First-principles data

[DFT-HSE06] NiRhTi2Sb2 (space group R3m), neutral V_Ni, cell size N_atoms = 24: density of states within about 0.4 eV of the Fermi energy = 0.207 states/eV per atom